DFT results

When monoclinic Br1 Pt1 Sr2 in P2_1/m is calculated with r²SCAN+rVV10, the electronic density of states N(EF) with SO coupling is 0.39 per eV per atom. We ran r²SCAN on orthorhombic Al1 La2 Pt1 in Amm2 and found that its electronic density of states N(EF) with SO coupling is 1.05 per eV per atom and its SOC-corrected cohesive energy is 4.92 eV per atom.